First-principles data

[r2SCAN+rVV10] vacancy-compensated Ca-doped Hf₀.₅Zr₀.₅O₂ (monoclinic, P21/c) with 3.12% Ca on cation sites and 1.56% vacancies on O sites, clamped to the polar phase's (001) plane at +1% biaxial strain, in its own lowest orientation, one quasi-random Zr16Hf15CaO63 cell: effective number of nearest neighbors of Ca = 5.9, average bond length of Ca = 2.282 Å, effective number of nearest neighbors of Hf = 6.7, average bond length of Hf = 2.132 Å, effective number of nearest neighbors of Zr = 6.6, average bond length of Zr = 2.145 Å
[r2SCAN+rVV10] polar orthorhombic (Pca21) HfO₂ with Ca on 3.12% of the cation sites and compensating vacancies on 1.56% of the O sites, (111) film at 0% biaxial strain, one quasi-random Hf31CaO63 cell: effective number of nearest neighbors of Ca = 5.9, average bond length of Ca = 2.293 Å, effective number of nearest neighbors of Hf = 6.7, average bond length of Hf = 2.129 Å, effective number of nearest neighbors of O = 3.4, average bond length of O = 2.130 Å